Simulation summary

O4 Si1 Zr1 (#11)
functional: PBE
remark: doubtful
directional harmonic mean hole mass ⟨1/m_h*⟩⁻¹: 3.257 m0

Hf1 Mg2 O6 Si1 (#146), ε_[0001] = +1.2%, uniaxial
functional: PET-OMat-S (machine-learned potential)
elastic strain energy: 1.044 meV/atom
stress along the uniaxial loading direction (positive for tension): 2.905 GPa

Ag1 In1 (#221)
functional: PBE+D3
electronic DOS in a window of about ±0.2 eV centered on the Fermi energy: 0.386 states/eV per atom
average v_F: 12.22 10⁵ m/s

C4 Hf1 Nb1 Si2 (#156), ε_[0001] = -0.75%, uniaxial
functional: PBEsol
V/N: 12.5 A^3/atom

Hg3 S2 Se1 (#156)
functional: PBEsol
bulk modulus K: 57 GPa

wurtzite LiF
functional: PBEsol
ε_s: 4.4
experimental value: LiF (cubic, Fm-3m): static permittivity = 9

rock-salt HfN (#225)
functional: WC
electronic DOS in a window of about ±0.2 eV centered on the Fermi energy: 0.305 states/eV per atom
average v_F: 10.87 10⁵ m/s
G_Hill: 163.9 GPa
polycrystalline Young's modulus (Hill): 411.7 GPa
elastic tensor component C11: 617.0 GPa
elastic tensor component C12: 113.7 GPa
experimental value: shear modulus = 141 GPa (isotropic average), Young's modulus = 420 GPa (ceramic, 298 K, stoichiometric, porosity unknown), C11 = 679 GPa (rock salt), C12 = 119 GPa (rock salt)

Ge2 In1 Sb1 Te5 (#8), (100) plane strained biaxially by +4.5%, remaining dimensions unchanged
functional: HSE06@PBE
calculated smallest direct gap: 0.624 eV

Mo1 N1 (#194)
functional: r2SCAN+D3(BJ)
electronic DOS in a window of about ±0.2 eV centered on the Fermi energy: 0.355 states/eV per atom

N1 Nb2 (#164)
functional: PBEsol
V/N: 13.4 A^3/atom

Au2 Fe1 Ni1 (#123)
functional: LDA
remark: not the ground state
calculated energy gap: 0.00 eV

Cd2Ge2S3Te (Pmmm)
functional: r2SCAN
formation energy: -0.30 eV atom⁻¹

LuRu3Si2 (P6/mmm)
functional: PET-MAD-S 1.6 (machine-learned potential)
remark: without LO-TO splitting
highest Γ-point phonon frequency: 440 cm-1

PbZnTe2, sheet, -0.5% biaxial strain in its plane
functional: AM05
remark: doubtful
electron affinity χ: 3.96 eV

W2Mo2S3Te5 (Pm), -3.6% biaxial strain in the (001) plane, other dimensions held
functional: PBE0@PBE
calculated energy gap: 1.21 eV

orthorhombic SiSe2
functional: rev-vdW-DF2
calculated energy gap: 1.42 eV
experimental value: SiSe2 (phase not stated): band gap = 2.4 eV